Formula; Space group; Theory; Result
sodium strontium cadmium fluoride Na2SrCdF6; P2_1/c; r2SCAN; "average Na Bader charge 0.91 e; average Sr Bader charge 1.71 e; average Cd Bader charge 1.49 e; average F Bader charge -0.83 e"
Y-Ru-Sn compound Y5Ru4Sn; P4/mmm; r2SCAN; "average Y Bader charge 1.51 e; average Ru Bader charge -1.60 e; average Sn Bader charge -1.14 e"
magnesium indium vanadium sulfide Mg2In3VS8; R-3m; r2SCAN; "average Mg Bader charge 1.68 e; average In Bader charge 1.47 e; average V Bader charge 1.61 e; average S Bader charge -1.17 e"
potassium bismuth copper sulfide K3Bi5Cu2S10; Pnnm; r²SCAN+rVV10; "average K Bader charge 0.82 e; average Bi Bader charge 1.36 e; average Cu Bader charge 0.46 e; average S Bader charge -1.02 e"
Na3CaEu2BiSb2; Amm2; r²SCAN+rVV10; "average Na Bader charge 0.77 e; average Ca Bader charge 1.40 e; average Eu Bader charge 1.25 e; average Bi Bader charge -2.08 e; average Sb Bader charge -2.06 e"
La5Sb4Te; Immm; r²SCAN+rVV10; "average La Bader charge 1.58 e; average Sb Bader charge -1.64 e; average Te Bader charge -1.35 e"
rubidium copper manganese sulfide RbCuMnS2; I-4m2; r2SCAN; "average Rb Bader charge 0.82 e; average Cu Bader charge 0.41 e; average Mn Bader charge 1.12 e; average S Bader charge -1.17 e"
Pr3WO6Cl3; P6_3/m; r2SCAN; "average Pr Bader charge 2.27 e; average W Bader charge 3.07 e; average O Bader charge -1.27 e; average Cl Bader charge -0.76 e"
lithium indium gallium fluoride LiIn2GaF6; Fm-3m; r2SCAN; "average Li Bader charge 0.94 e; average In Bader charge 0.95 e; average Ga Bader charge 2.17 e; average F Bader charge -0.84 e"
rubidium thallium sulfide Rb4Tl2S5; P-1; r²SCAN+rVV10; "average Rb Bader charge 0.82 e; average Tl Bader charge 0.87 e; average S Bader charge -1.00 e"
Y4Ga12Sn; Im-3m; r2SCAN; "average Y Bader charge 1.60 e; average Ga Bader charge -0.52 e; average Sn Bader charge -0.13 e"
RbLa(NH2)4; C2/c; r2SCAN; "average Rb Bader charge 0.84 e; average La Bader charge 2.14 e; average N Bader charge -1.37 e; average H Bader charge 0.31 e"
potassium magnesium protactinium selenide K2MgPa2Se6; C2/m; r²SCAN+rVV10; "average K Bader charge 0.81 e; average Mg Bader charge 1.69 e; average Pa Bader charge 2.12 e; average Se Bader charge -1.26 e"
iron zinc silicide Fe9ZnSi2; I4/mmm; r2SCAN; "average Fe Bader charge 0.05 e; average Zn Bader charge -0.07 e; average Si Bader charge -0.21 e"
TmNi2Ge2; I4/mmm; r2SCAN; "average Tm Bader charge 1.69 e; average Ni Bader charge -0.36 e; average Ge Bader charge -0.48 e"
Sr2Ir4ZnSb3; P-4m2; r2SCAN; "average Sr Bader charge 1.42 e; average Ir Bader charge -1.07 e; average Zn Bader charge 0.40 e; average Sb Bader charge 0.35 e"
aramayoite (Ag3BiSb2S6); -; r2SCAN; "average Ag Bader charge 0.46 e; average Bi Bader charge 1.34 e; average Sb Bader charge 1.22 e; average S Bader charge -0.86 e"
europium palladium germanide EuPdGe; P2_1/c; r2SCAN; "average Eu Bader charge 1.33 e; average Pd Bader charge -0.85 e; average Ge Bader charge -0.49 e"
Fe-Ni-Al compound Fe2Ni3Al; Cmmm; r2SCAN; "average Fe Bader charge 0.28 e; average Ni Bader charge -0.81 e; average Al Bader charge 1.87 e"
Li3Y2USe6; C2/m; r2SCAN; "average Li Bader charge 0.91 e; average Y Bader charge 1.95 e; average U Bader charge 1.83 e; average Se Bader charge -1.41 e"
lithium lead rhodium fluoride LiPbRhF6; P-31c; r2SCAN; "average Li Bader charge 0.92 e; average Pb Bader charge 1.67 e; average Rh Bader charge 1.66 e; average F Bader charge -0.71 e"
Ca4RhIr; C2/c; r2SCAN; "average Ca Bader charge 1.21 e; average Rh Bader charge -2.02 e; average Ir Bader charge -2.80 e"
LaGa2; I41/amd; r2SCAN; "average La Bader charge 1.46 e; average Ga Bader charge -0.73 e"
La6As2P3S; C2/m; r²SCAN+rVV10; "average La Bader charge 1.69 e; average As Bader charge -1.69 e; average P Bader charge -1.77 e; average S Bader charge -1.44 e"
Ba2MgUS6; P21/c; r²SCAN+rVV10; "average Ba Bader charge 1.53 e; average Mg Bader charge 1.70 e; average U Bader charge 2.18 e; average S Bader charge -1.16 e"
LaIrBN; P4/nmm; r2SCAN; "average La Bader charge 1.79 e; average Ir Bader charge -0.69 e; average B Bader charge 0.88 e; average N Bader charge -1.98 e"
Na2ZrSi4O11; C2/c; r2SCAN; "average Na Bader charge 0.90 e; average Zr Bader charge 2.80 e; average Si Bader charge 3.34 e; average O Bader charge -1.63 e"
Na4ThW4O16; I41/a; r2SCAN; "average Na Bader charge 0.90 e; average Th Bader charge 2.91 e; average W Bader charge 2.96 e; average O Bader charge -1.15 e"
hafnium iron palladium antimonide Hf2FePdSb2; I-42d; r2SCAN; "average Hf Bader charge 1.57 e; average Fe Bader charge -0.87 e; average Pd Bader charge -1.26 e; average Sb Bader charge -0.51 e"
Cs3Sc2Cl9; R-3c; r²SCAN+rVV10; "average Cs Bader charge 0.88 e; average Sc Bader charge 2.00 e; average Cl Bader charge -0.74 e"
Ag-Zn-Ga compound AgZnGa4; P2/c; r2SCAN; "average Ag Bader charge -0.20 e; average Zn Bader charge 0.07 e; average Ga Bader charge 0.03 e"
Ac-Au-In compound AcAu2In2; I4/mmm; r2SCAN; "average Ac Bader charge 1.83 e; average Au Bader charge -1.20 e; average In Bader charge 0.28 e"